Calculated properties

the reaction Al(CH3)3Cl* + Ti(CH3)Cl2* → Ti(CH3)2Cl2* + Al(CH3)2Cl* on Al-terminated γ-TiAl(110) | optB88-vdW//rev-vdW-DF2 (remark: the same calculation in rev-vdW-DF2 missed its lab check; the saddle is only one stage's, and another may be higher; DFT didn't follow the whole path) | reaction barrier referenced to the separately adsorbed reactants: 0.21 eV
reaction MoBr4* + Si* → MoBr3* + SiBr* on Mo/Si-terminated tetragonal MoSi2(110) | r2SCAN+rVV10//rev-vdW-DF2 (remark: the same calculation in rev-vdW-DF2 missed its lab check) | reaction barrier referenced to the separately adsorbed reactants: 1.11 eV
MoO2Br2* + B* → MoO2Br* + BBr* step on the (111) surface of Mo | r2SCAN+rVV10//rev-vdW-DF2 (remark: the same calculation in rev-vdW-DF2 missed its lab check; only an estimate, as no saddle converged; a reactant or product has no intact minimum) | reaction barrier referenced to the separately adsorbed reactants: 1.06 eV
reaction NH* + O* → OH* + N* on Si-terminated CoSi2(111) | rev-vdW-DF2 (remark: this method missed its lab check) | reaction barrier referenced to the separately adsorbed reactants: 0.59 eV
MoBr* + H* → Mo* + HBr* step on the Si-terminated (110) facet of Mo3Si | r2SCAN+rVV10//rev-vdW-DF2 (remark: the same calculation in rev-vdW-DF2 missed its lab check; only an estimate, as no saddle converged) | reaction barrier referenced to the separately adsorbed reactants: 2.04 eV
CH2C(C)CH* + O* → CH2C(C)C* + OH* step on the (0001) surface of Ru | rev-vdW-DF2 (remark: this method missed its lab check) | reaction barrier referenced to the separately adsorbed reactants: 1.85 eV
CH3CH2OH* + Cl* → CH3CH2O* + HCl* step on the (111) surface of Rh | RPBE//rev-vdW-DF2 (remark: a lower path, on which other bonds change too, may exist) | reaction barrier referenced to the separately adsorbed reactants: 1.55 eV
adsorbed H2O + adsorbed Cl → adsorbed HCl + adsorbed OH on Si-terminated NiSi2(111) | optB88-vdW//rev-vdW-DF2 (remark: the same calculation in rev-vdW-DF2 missed its lab check; a lower minimum lies just before the saddle; the top lies below the separated reactants or products) | reaction barrier referenced to the separately adsorbed reactants: 0.14 eV
the reaction TaBr5* + SiCl3* → TaBr4* + SiBrCl3* on Si-terminated TaSi2(10-12) | RPBE//rev-vdW-DF2 (remark: the surface itself rearranges; the barrier may be far too high, as the path may not begin at the reactant's lowest pose; only an estimate, as no saddle converged) | reaction barrier referenced to the separately adsorbed reactants: 1.20 eV
surface reaction SiCH3(ads) + H(ads) → CH4(ads) + Si(ads) on Si-terminated PtSi(011) (lattice parameters b < a < c) | r2SCAN+rVV10//rev-vdW-DF2 (remark: the same calculation in rev-vdW-DF2 missed its lab check) | reaction barrier referenced to the separately adsorbed reactants: 2.08 eV
reaction Ti(N(CH3)2)2(CH3)Cl* + H* → Ti(N(CH3)2)2Cl* + CH4* on Al-terminated Al3Ti(110) | r2SCAN+rVV10//rev-vdW-DF2 (remark: the same calculation in rev-vdW-DF2 missed its lab check) | reaction barrier referenced to the separately adsorbed reactants: 0.80 eV
reaction TiI4* + Si* → TiI3* + SiI* on Si-terminated C54-TiSi2(111) precovered with 8.8 Si per nm², A = 1.36 nm² | optB88-vdW//rev-vdW-DF2 (remark: the same calculation in rev-vdW-DF2 missed its lab check on clean surfaces' barriers) | reaction barrier referenced to the separately adsorbed reactants: 0.39 eV | ΔE_TS relative to the clean surface (gas-phase reference for both): 0.98 eV
the reaction MoO(NH)(OH)* + H* → MoO(NH)* + H2O* on Mo/N-terminated β-Mo2N(001) | optB88-vdW//rev-vdW-DF2 (remark: the same calculation in rev-vdW-DF2 missed its lab check) | reaction barrier referenced to the separately adsorbed reactants: 1.34 eV
reaction SiCl* + H* → HCl* + Si* on Co/Si-terminated CoSi(100) precovered with 16.2 Si per nm², A = 1.17 nm² | r2SCAN+rVV10//rev-vdW-DF2 (remark: the same calculation in rev-vdW-DF2 missed its lab check on clean surfaces' barriers; the surface itself rearranges; the layer rearranges into a lower form than its reference; an adsorbed state may be short-lived; the barrier may be far too high, as the path may not begin at the reactant's lowest pose; the layer is metastable; the slab's lower magnetic state isn't used) | reaction barrier referenced to the separately adsorbed reactants: 2.89 eV
reaction Ir(acac)(CO)2* + O* → Ir(CH3C(O)CC(CH3)O)(CO)2* + OH* on Ir(111) precovered with 5.0 O per nm², 1.61 nm² cell, acac: acetylacetonate | r2SCAN+rVV10//rev-vdW-DF2 (remark: the same calculation in rev-vdW-DF2 missed its lab check on clean surfaces' barriers) | reaction barrier referenced to the separately adsorbed reactants: 1.78 eV
the reaction ScHI2* + H* → ScI2* + H2* on Al/Sc-terminated Al3Sc(111) | rev-vdW-DF2 (remark: this method missed its lab check; the saddle is only one stage's, and another may be higher; DFT didn't follow the whole path) | reaction barrier referenced to the separately adsorbed reactants: 0.78 eV